r2SCAN with HSE06 band edges gives an Al substitutional on Sn in cubic SnS2 (stannic sulfide) (space group No. 227) a ZPL (e⁻ capture at q = 0) of 1.36 eV, a lattice reorganization energy λ (e⁻ capture, initial q = 0) of 0.69 eV, a mean phonon energy of the q → q − 1 electron-capture transition with q = 0 of 30 meV, a Huang–Rhys factor (lower bound) for electron capture in the 0 charge state of 23.1, a classical barrier for electron capture by multiphonon emission at a center of charge 0 of 0.16 eV and an Eem (radiative e⁻ capture, initial charge 0) of 0.67 eV.
HSE06 gives a F substitutional on O in orthorhombic SrTiO3 (strontium titanium trioxide) (space group No. 74) (site 8g at 0.25 0.51 0.25) (remark: By its imaginary polar vibration the perfect crystal would distort at 0 K, and these numbers are for the undistorted form) a (+/0) donor level above the valence band of 3.38 eV and a (+/0) donor level below the conduction band of 0.00 eV.
r2SCAN+rVV10 gives orthorhombic VTe3 (space group No. 63) a distance between the nearest vanadium and tellurium atoms of 2.69 Å.
r2SCAN+rVV10 with HSE06 band edges gives a vacant Hg site in monoclinic Hg2CdS3 (space group No. 9) (site 4a at 0 0.25 0.5, in the growth that favours it most) (remark: further charges may be stable) a formation energy E_f of the defect with charge +4 for a Fermi level at the top of the valence band of 0.63 eV, a formation energy E_f of the defect with charge +3 for a Fermi level at the top of the valence band of 0.98 eV, a formation energy E_f of the defect with charge +2 for a Fermi level at the top of the valence band of 0.96 eV, a formation energy E_f of the defect with charge +1 for a Fermi level at the top of the valence band of 1.48 eV, a formation energy E_f of the defect with charge 0 for a Fermi level at the top of the valence band of 1.68 eV and a formation energy E_f of the defect with charge -2 for a Fermi level at the top of the valence band of 2.94 eV.
r2SCAN with HSE06 band edges gives Al on Si's site in Ag2CdSiSe2S2 (space group C2) a (0/-) acceptor level above the valence band of 0.15 eV and a (0/-) acceptor level below the conduction band of 1.57 eV.
r2SCAN gives a (100) slab of L21 Co2NbAl (terminated by NbAl over 2 Co) a work function φ of 4.2 eV.
r2SCAN predicts that a (211) slab of filled skutterudite BaRu4Sb12 (terminated by Sb over BaRu2 and, on the other side, terminated by Sb over Sb and Sb) has a surface energy γ̄ (mean of top and bottom surfaces) of 1.11 J/m² and an average of the principal surface stresses (mean of both faces, tension positive) of 0.3 N/m.
r2SCAN predicts that a (101) slab of orthorhombic MnFe2Ge2 (space group No. 51) (terminated by Ge over MnFe) has a work function φ of 4.5 eV.
r2SCAN gives a neutral vacant Bi site in monoclinic BiGa2Al(BO3)4 (space group No. 5) (Bi-rich) a ΔEf of 7.9 eV.
r2SCAN gives a (332) slab of cubic In3GaO6 (space group No. 206) (terminated by O (out of In2O2) over half a plane of In2O2, In4O6 (out of In4O8) and O, from the bulk band edges) an ionization potential of 6.7 eV.
r2SCAN predicts that the (10-11) surface of 51R-SiC (space group R3m) (ending in SiC over SiC, SiC, SiC and Si9C9, from the bulk band edges) has an ionization potential of 6.0 eV. Experiment gives SiC (phase not stated) an ionisation energy of 6.5 eV (approximate value).
r2SCAN+rVV10 with HSE06 band edges gives O on As's site in HgIn4As4Se (space group R3m) (site 3a at 0 0 0.05, in the growth that favours it most) an energy of defect formation with the Fermi level at the gap centre of 1.25 eV.
r2SCAN+rVV10 with HSE06 band edges predicts that a vacant Sb site in rhombohedral CdGaSbSe (space group No. 160) (in the growth that favours it most) (remark: further charges may be stable) has a formation energy E_f of the defect with charge +3 for a Fermi level at the top of the valence band of 2.45 eV, a formation energy E_f of the defect with charge +2 for a Fermi level at the top of the valence band of 2.70 eV, a formation energy E_f of the defect with charge +1 for a Fermi level at the top of the valence band of 2.44 eV, a formation energy E_f of the defect with charge -1 for a Fermi level at the top of the valence band of 3.06 eV, a formation energy E_f of the defect with charge -2 for a Fermi level at the top of the valence band of 3.92 eV and a formation energy E_f of the defect with charge -3 for a Fermi level at the top of the valence band of 4.54 eV.
r2SCAN gives a substitutionally disordered alloy of Co21Ga1.5Ti0.5B6 (space group No. 225) an average cobalt–gallium nearest-neighbour (NN) separation of 2.37 Å and an average cobalt–titanium nearest-neighbour (NN) separation of 2.38 Å.
r2SCAN gives GaP3O9 (space group P21/c) a distance between the nearest phosphorus and oxygen atoms of 1.48 Å and a distance between the nearest gallium and oxygen atoms of 1.93 Å.
r2SCAN predicts that a (11-20) slab of hexagonal Mn2Ge (space group No. 194) (terminated by Mn2Ge over Mn2Ge) has a work function φ of 4.3 eV.
r2SCAN with HSE06 band edges predicts that a Si substitutional on Al in tetragonal Ag2GaAlS4 (space group No. 82) (in the growth that favours it most) has a formation energy E_f of the defect with charge +1 for a Fermi level at the top of the valence band of -0.94 eV and a formation energy E_f of the defect with charge -1 for a Fermi level at the top of the valence band of 4.31 eV.
r2SCAN gives a (112) slab of scheelite-type yttrium vanadate (terminated by O over O) a filled surface-state level above Ev of 0.28 eV and a mean tensile surface stress (τ11 + τ22)/2 of 1.0 N/m.
r2SCAN with HSE06 band edges predicts that a Cl substitutional on O in monoclinic MgTeO4 (space group No. 13) (site 4g at 0.24 0.12 0.59) (remark: further charges may be stable) has a number of unpaired electrons (q = +1) of 0.00 and a number of unpaired electrons (q = 0) of 1.
r2SCAN predicts that the (31-1) surface of Zn2MnPd2O8 (space group C2/m) (ending in O over O and PdO) has an E_surf of 1.2 J/m².
r2SCAN+rVV10 gives NbS3-I (space group P-1) an energy above hull (E_hull) of 21 meV/atom, a cohesive energy Ec of 4.95 eV atom⁻¹ and a D_calc of 4.09 g/cm³. Experiment gives it a density of 4.143 g/cm³ (distorted ZrSe3 type).
HSE06 gives a (10-14) slab of rhombohedral NaGdSe2 (space group No. 166) (terminated by NaGdSe2 over NaGdSe2, from the bulk band edges) an ionization potential of 5.6 eV.
r2SCAN with HSE06 band edges gives a Tm substitutional on Ba in triclinic Ba3Si2B6O16 (space group No. 2) (site 1a at 0 0 0) (remark: further charges may be stable) an unpaired electron count excluding 4f shells at charge +1 of 0.00 and an unpaired electron count excluding 4f shells at charge 0 of 1.
r2SCAN+rVV10 with HSE06 band edges predicts that C on Sb's site in Ga4AlSb5 (space group R3m) (site 3a at 0 0 0.85, in the growth that favours it most) has a formation energy E_f of the defect with charge 0 for a Fermi level at the top of the valence band of 2.60 eV and a formation energy E_f of the defect with charge -1 for a Fermi level at the top of the valence band of 2.62 eV.
r2SCAN predicts that a neutral vacant N site in γ′-tetracobalt nitride (N-rich) has a ΔEf of -0.1 eV.
HSE06 predicts that a (010) slab of α-bismuth sesquioxide (terminated by O over Bi, from the bulk band edges) has an ionization potential of 5.7 eV.
r2SCAN predicts that a (111) slab of B2 YAu (space group No. 221) (terminated by Au over Y and, on the other side, terminated by Y over Au) has a surface energy γ̄ (mean of top and bottom surfaces) of 1.17 J/m² and an average of the principal surface stresses (mean of both faces, tension positive) of 1.6 N/m.
HSE06 on a learned potential's paths predicts that Ba diffusion via vacancies in hexagonal BaHfSi3O9 (space group No. 188) (ion charge: 2, path: the easiest) has a migration energy barrier of 1.58 eV.
HSE06 gives a (100) slab of half-Heusler TaCoSn (terminated by half a plane of Co over TaSn, from the bulk band edges) a CBM depth below vacuum of 3.2 eV.
r2SCAN gives a (100) slab of tetragonal Pd5AuGe (space group No. 123) (terminated by Pd3Ge over Pd2Au) a work function φ of 4.9 eV.
r2SCAN with HSE06 band edges gives an Al substitutional on Ge in scheelite-type hafnium germanate a number of unpaired electrons (q = +3) of 0.00, a number of unpaired electrons (q = 0) of 1 and a number of unpaired electrons (q = -1) of 0.00.
PBE0 gives Mg on Hf's site next to Sc on Hf's site in HfO2 (space group Pca21) (remark: the host may rearrange around Mg_Hf–Sc_Hf(+1)) a (+/0) donor level above the valence band of 0.88 eV.